Task: estimate the DFT-r2SCAN result for Ti$_{3}$PdZn$_{2}$ in P4mm.
Answer: permittivity at 633 nm (ε1) 1.8 and permittivity at 633 nm (ε2) 27

Task: estimate the DFT-r2SCAN result for Cs$_{3}$O(NO$_{2}$) in I4cm.
Answer: mean Bader basin volume (Cs) 37.4 Å³, mean Bader basin volume (N) 13.7 Å³ and mean Bader basin volume (O) 18.3 Å³

Q: What does DFT-r2SCAN give for Hf$_{2}$Pd$_{9}$Al in P4/mmm?
A: The interband ε2 (0.5 eV) is 26, the interband ε2 (0.75 eV) is 19, the interband ε2 (1 eV) is 13, the interband ε2 (1.25 eV) is 14, the interband ε2 (1.5 eV) is 19 and the interband ε2 (2 eV) is 38.

Q: What does DFT-r2SCAN give for La$_{2}$Co$_{4}$AlGe$_{3}$ in P$\bar{4}$m2?
A: The quadrupole coupling size (Al) is 7.46 MHz and the highest NQR line (Al) is 2.24 MHz.

Task: estimate the DFT-r2SCAN result for Rb$_{5}$KF$_{6}$ in C2/m.
Answer: mean electron mass 0.50 m_e

Q: What does r2SCAN+rVV10 give for SiOF$_{2}$ in P2$_{1}$?
A: The electron mass (along b) is 0.57 m_e, the electron mass (along a) is 0.58 m_e and the electron mass (along c) is 0.59 m_e.

Task: estimate the DFT-r2SCAN result for LaYSc3 in C2/m.
Answer: resistivity times mean free path along worst axis 34.6 ×10⁻¹⁶ Ω m² and spin polarisation of current 9 %

Task: estimate the r2SCAN+rVV10 result for C$_{12}$H$_{8}$Cl$_{2}$N$_{4}$Ni in Fdd2.
Answer: energy above hull 274 meV/atom, cohesive energy 5.15 eV/atom and density 1.83 g/cm³